Computed values

1. InGaZnO₄ quenched into the amorphous state at 270 K ps⁻¹, O atom (neighbours Ga at 1.82 Å (which has 4 O), In at 2.02 Å (5 O), Zn at 2.05 Å (4 O); 2.55 Å from the defect) at interstitial H (charge -1; as H on metal; nearest metals Zn at 1.7 Å, In at 2.0 Å, Zn at 2.1 Å, Ga at 2.7 Å and Ga at 3.4 Å): LAK on r²SCAN geometries (remark: such values missed their lab check; a learned potential made the glass; usually not the lowest form at this charge) ¹⁷O quadrupole coupling constant (C_Q) 5.32 MHz, electric-field-gradient (EFG) asymmetry η 0.24